{"compound": "corundum (Al2O3)", "system": "Mg–vacancy defect pair (Mg_Al–V_O), charge -1, atom: Mg with 5 O at 1.96 to 2.19 Å, part of the defect", "method": "r²SCAN", "remark": "the vacancy's electrons may be shared out unevenly", "Mg Bader charge q (ground state) [e]": 1.63}
{"compound": "OH adsorbed on the bare (111) facet of Cu", "system": "intact molecule, surface coverage 1.14 nm^-2", "method": "r²SCAN+rVV10", "total Bader charge summed over the adsorbate atoms, net of nuclear charge [e]": -0.61, "work function change upon adsorption [eV]": -0.48, "absolute value of the Hirshfeld magnetic moment on the adsorbate [Bohr magnetons]": 0.00}
{"compound": "wurtzite GaN", "space_group": "P63mc", "system": "Ti in an interstitial position (Ti_i), total magnetic moment 0 μB for q = +4 and 1 μB for q = +3", "method": "HSE", "remark": "an unsure charge correction", "mass-weighted atomic displacement between the relaxed +4 and +3 charge states [amu^½ Å]": 1.88, "largest atom displacement on changing charge state, +4/+3 [Å]": 0.16}
{"compound": "a regular In-O bond near the interface of amorphous HfO2 on amorphous InGaZn4O7", "system": "0.7 Å into the amorphous InGaZn4O7 from interface 2, total charge 0, reaction: among the atoms of In-O + H2O, a step that breaks Zn-O, O-Hf, Hf-O, Hf-O and O-H and forms In-O, Zn-O, Hf-O and O-H", "method": "r²SCAN", "remark": "one path at one site in one model; not checked against measurements", "EFS − EIS [eV]": 0.02}
{"compound": "amorphous In-Zn-O with In:Zn = 1:1", "system": "Zn atom (bonded to 4 O and 1 H; to 4 O without the defect; 2.01 Å from the defect) at interstitial H (charge -1; as H on metal; nearest metals Zn at 1.8 Å, In at 1.9 Å, Zn at 2.0 Å, Zn at 3.0 Å and In at 3.1 Å)", "method": "r²SCAN", "remark": "such values missed their lab check; a learned potential made the glass; it may ionize in a larger cell; usually not the lowest form at this charge", "⁶⁷Zn NQCC (C_Q) [MHz]": -7.8, "EFG asymmetry parameter η": 0.81}
{"compound": "bare Mo(110)", "system": "reaction [C5H7O2]* + Ru(EtCp)2 → EtCp* + [C5H7O2]Ru(EtCp)* (Ru(EtCp)2 = bis(ethylcyclopentadienyl)ruthenium) at a full inhibitor layer of acetylacetone (enol) (bound by Hacac → C5H7O2* + ½ H2; 3.3 per nm²), 1.54 nm² cell, gas at 10 Pa", "method": "transition-state theory on optB88-vdW//r²SCAN+rVV10", "remark": "not checked against measurements; from a constrained structure, not a true saddle; the final products' energy is unknown; with estimated vibrations", "log10 of the site-normalized net reaction rate in s⁻¹ at 150 °C, with competing channels neglected": -53.3, "log10 of the site-normalized net reaction rate in s⁻¹ at 250 °C, with competing channels neglected": -43.4, "log10 of the site-normalized net reaction rate in s⁻¹ at 350 °C, with competing channels neglected": -36.6}
{"compound": "H-covered Si(001)-2×1, with one As atom just under the site", "system": "reaction H* + H* → H2(g) (recombinative desorption) at neighbouring atoms of two dimers in one row (Si-H and Si-H), 2.36 nm² cell", "method": "HSE06-D3(BJ)//r²SCAN+rVV10", "remark": "not checked against measurements", "E_des of the gaseous product [eV]": 0.07}
{"compound": "amorphous In-Ga-O with In:Ga = 1:5", "system": "O atom (bonded to 1 In and 2 Ga; 3.71 Å from the defect) at an O vacancy (charge +2; the missing O was bonded to 1 In and 3 Ga; nearest metals In at 2.0 Å, Ga at 2.2 Å, Ga at 2.4 Å, Ga at 2.8 Å and Ga at 3.3 Å)", "method": "HSE06 on r²SCAN geometries", "remark": "such values missed their lab check; a learned potential made the glass; includes a lasting rearrangement of the glass", "¹⁷O quadrupole coupling C_Q (eQV_zz/h) [MHz]": 5.23}
{"compound": "O2 adsorbed on bare Ru(0001)", "system": "coverage 0.99 per nm², reacted: split into 2 × O (on Ru), 1 O-O bond opened", "method": "rev-vdW-DF2", "remark": "the same calculation in r2SCAN+rVV10 missed its lab check; other products may be lower", "ΔE_ads, reactive, from the gas phase (exothermic < 0) [eV]": -5.84}
{"compound": "SiClI3* ⟶ SiI3* + Cl* at the Ni-terminated (100) facet of δ-phase Ni2Si (lattice constants b < a < c)", "method": "harmonic transition-state theory on RPBE//rev-vdW-DF2", "remark": "DFT didn't follow the whole path", "decadic logarithm of the forward rate coefficient in s⁻¹ at 200 °C": 11.1, "decadic logarithm of the forward rate coefficient in s⁻¹ at 300 °C": 11.3, "decadic logarithm of the forward rate coefficient in s⁻¹ at 400 °C": 11.4, "lg(k_rev/s⁻¹) at 300 °C, site-normalised, unit coverages": 0.1, "base-10 logarithm of the reactive sticking coefficient at 300 °C": -1.9}
{"compound": "formation of [Zr(C2H4NO2)(OH)3(H2O)] from [Zr(OH)4(H2O)2] and C2H5NO2 in aqueous solution with release of 2 H2O", "system": "ligand, in any protonation state: glycinate", "method": "PBE0-D3(BJ)/SMD//B3LYP-D4 with 12 explicit outer waters", "remark": "not checked against measurements, and ωB97M-V/SMD's mean absolute error on binding constants is 1.8 log units", "common logarithm of the reaction equilibrium constant at 25 °C": 1.9}
{"compound": "a free-standing (110) film of 8 cation layers cut from monoclinic (P21/c) Hf0.5Zr0.5O2", "system": "Hf and Zr in alternate planes, with 4 H2O taken up on each face per 38 Å² cell", "method": "one-shot HSE06 on r²SCAN+rVV10 orbitals and geometries", "remark": "the same calculation in r2SCAN+rVV10 missed its lab check", "surface energy (mean of both faces, relative to the crystal and free H2O at 0 K) [J m⁻²]": -0.46, "total-energy change on adsorption per H2O added to the pristine slab (negative if stabilizing) [eV]": -1.135}
{"compound": "boundary diffusion of C in fcc Rh along the Σ11 (113)[1-10] symmetric tilt boundary", "method": "r²SCAN", "remark": "this method missed its lab check", "segregation energy relative to the most stable site in bulk Rh (negative = favourable) [eV]": -0.30}
{"compound": "isolated slab with 6 metal-atom layers built from bulk non-polar Pbcn HfO2 in the (100) orientation", "system": "reference cell for hkl: 4.9 × 5.7 × 5.2 Å, adsorbate loading per face: 1 H2O per 30 Å²", "method": "one-shot HSE06 on r²SCAN+rVV10 orbitals and geometries", "remark": "not checked against measurements; sensitive to the arrangement of H; the k-mesh can miss a band edge", "E_vac − E_VBM averaged over both surfaces [eV]": 7.92, "E_vac − E_CBM averaged over both faces [eV]": 1.89, "calculated energy gap (counting any surface states) [eV]": 6.04}
{"compound": "polar orthorhombic (Pca21) HfO2 with Mg on 3.12% of the cation sites and compensating vacancies on 1.56% of the O sites", "system": "fully relaxed, single Hf31MgO63 SQS", "method": "HSE06 on r²SCAN+rVV10 geometries", "remark": "not checked against measurements", "calculated energy gap (counting any defect levels) [eV]": 5.37}
{"compound": "wurtzite-structure AlN with 33.3% of its cation sites occupied by Gd", "system": "(0001)-oriented film at -2% biaxial strain, single Al32Gd16N48 special quasirandom structure, monodomain", "method": "r²SCAN", "remark": "not checked against measurements", "second-order elastic constant C11 [GPa]": 251, "second-order elastic constant C12 [GPa]": 132, "second-order elastic constant C13 [GPa]": 124, "second-order elastic constant C33 [GPa]": 266, "second-order elastic constant C44 [GPa]": 54}